Simulation summary

compound, case, method, remark, final-state (screening) part of the Zn 2p3/2 shift (relative to the substrate's own line) [eV]
hydroxylated w-ZnO(0001) with a bridging OH coverage of 5.6 nm⁻², "surface Zn atom (bonded to 3 O, and to O of the adsorbate; 1.3 Å below the adsorbate-free surface's top heavy atom) beside intact adsorbed MeOH, surface coverage 0.92 nm⁻²", r²SCAN ΔSCF on r²SCAN+rVV10 geometries, the slab has an unscreened polarization field; a bond of the surface opens, 0.20